First-principles data

Task: estimate the rVV10+SOC result for rhodplumsite (Rh3Pb2S2) ((0001) in-plane biaxial strain of -0.8%).
Answer: density of states within about 0.2 eV of the Fermi level 0.530 states/eV per atom

Q: What does HSEsol give for WRe2S4Se2 in P-6m2, hexagonal (remark: doubtful: a missing or small moment may come from starting with too little spin, or none)?
A: The largest spin moment on one atom is 0.010 μB.

Q: What does LDA give for boron iodide in P63/m, hexagonal (at 2 GPa) (remark: doubtful)?
A: The hole mass (harmonic mean over directions) is 0.615 m_e.

Q: What does r²SCAN give for Hf3Ni2Si3Ge in Cm, monoclinic?
A: The density of states within about 0.2 eV of the Fermi level is 0.317 states/eV per atom.

Q: What does DD-r2SCANH give for InGaCl6 in C2?
A: The computed smallest direct gap is 6.785 eV and the median energy of the optical transitions is 12.09 eV.

Task: estimate the r²SCAN result for Ag2CuF4 in Cmce (+1% biaxial strain in the (001) plane, other dimensions held).
Answer: magnetic moment 0.14 μB per atom

Q: What does PBEsol give for Ni5CuIn2 in R-3m?
A: The formation energy is -0.05 eV per atom.

Task: estimate the HSE06 result for ordered In0.5Al0.5P0.25As0.75 in Cmm2, orthorhombic ((001) in-plane biaxial strain of -3%).
Answer: lattice constant a 7.979 Å, lattice constant b 8.003 Å, lattice constant c 6.016 Å, density 4.663 g/cm³, mean distance to the nearest neighbour 2.444 Å and shortest distance from In to its first shell of neighbours 2.540 Å

Task: estimate the HSE06 result for BaAl2In2O7 in P63/m, hexagonal (at 4.5 GPa).
Answer: computed smallest direct gap 4.969 eV, shear modulus (Hill average) 65.65 GPa, Young's modulus (Hill average) 173.1 GPa, elastic constant C11 243.7 GPa, elastic constant C12 125.0 GPa and elastic constant C13 102.6 GPa

Q: What does PBEsol give for RuPt2Ni2Ga5 in P4mm, tetragonal (at the lattice parameters of RuPt2Ni2Al5)?
A: The density of states within about 0.2 eV of the Fermi level is 0.397 states/eV per atom.

Q: What does TPSS give for HfTaO4 in P-421m, tetragonal (remark: doubtful: it includes the strain energy of another functional's geometry)?
A: The formation energy is -3.00 eV per atom.

Q: What does r²SCAN give for TiTaMn4 in F-43m (remark: doubtful)?
A: The volume is 13.3 Å³ per atom.

Q: What does MVS give for 1T-titanium(IV) sulfide (uniaxially strained by -2% along [0001])?
A: The computed band gap is 0.15 eV.
Experiment gives unstrained TiS2 (C6, P-3m1) an optical gap of 0.7 eV (298 K, Ti1+xS2, x near 0).

Q: What does LDA give for SbScSeTe2 in R3m, rhombohedral?
A: The volume is 27.4 Å³ per atom.

Task: estimate the HSE06+D3(BJ) result for MgBrI in P63mc, hexagonal (at 4 GPa).
Answer: computed band gap 4.27 eV

Q: What does HSE06 give for ordered Mg0.5Zn0.5S0.5Se0.5 in R3m, rhombohedral?
A: The formation energy is -1.16 eV per atom.

Q: What does optPBE-vdW give for La2OsRu2Ni in C2/m, monoclinic?
A: The formation energy is -0.25 eV per atom.

Q: What does r²SCAN give for a sheet of MoSSe (remark: doubtful)?
A: The ionization energy is 6.17 eV.

Q: What does PBEsol give for ScIrCoGe in F-43m, cubic (at 20 GPa)?
A: The computed band gap is 0.00 eV.

Task: estimate the PBEsol result for ScS in P63/mmc.
Answer: elastic Debye temperature 554.2 K

Task: estimate the PBEsol result for AuPdCo6In4 in P3m1.
Answer: computed band gap 0.00 eV

Task: estimate the PBEsol+DMFT result for MnFeCoNi in I-4m2, tetragonal (at 12 GPa).
Answer: largest lasting moment of a d shell in the paramagnet 1.543 μB, largest instantaneous moment of a d shell 2.480 μB and mass enhancement of the quasiparticles 2.565

Task: estimate the rSCAN result for InAl3P3Sb in Pmm2 (+1% uniaxial strain along [001]).
Answer: energy relative to the unstrained cell 0.519 meV/atom and uniaxial stress, positive in tension 0.738 GPa

Q: What does LDA give for Ga3Sn5 in Pmmm, orthorhombic?
A: The formation energy is 0.05 eV per atom.

Task: estimate the PBEsol result for CoNiV2Sb4 in P312, trigonal (remark: doubtful: it relaxed to a cell whose proportions differ from the given one's by over 8%).
Answer: density of states within about 0.4 eV of the Fermi level 0.739 states/eV per atom, spin polarisation near the Fermi level -1.91 %, largest spin moment on one atom 0.834 μB and energy relative to the P-3m1 order -1.560 meV/atom

Q: What does PBEsol give for LuSc2InN4 in P2/m, monoclinic?
A: The volume is 12.0 Å³ per atom.

Q: What does PET-OMAD-S (machine-learned potential) give for Ti2BiSb3 in Fmm2?
A: The bulk modulus is 92 GPa.

Task: estimate the vdW-DF-cx result for CaRhAs in P213 (at 4 GPa).
Answer: computed band gap 0.00 eV

Task: estimate the r²SCAN result for TaMo2Ni in R-3m, rhombohedral.
Answer: density 11.76 g/cm³, mean distance to the nearest neighbour 2.669 Å, lattice constant a 2.747 Å, lattice constant c 27.97 Å and mean distance from the Ta site to its 12 nearest neighbours 2.874 Å

Q: What does WC give for MgZr4InC2 in P-6m2?
A: The density of states within about 0.2 eV of the Fermi level is 0.618 states/eV per atom.

Task: estimate the TASK result for TcPdO4 in P21/c, monoclinic ((001) in-plane biaxial strain of -1.5%).
Answer: computed band gap 0.00 eV

Q: What does OFR2 give for Ni3Au2AgPb2 in Amm2, orthorhombic (remark: doubtful: it includes the strain energy of another functional's geometry)?
A: The formation energy is 0.20 eV per atom.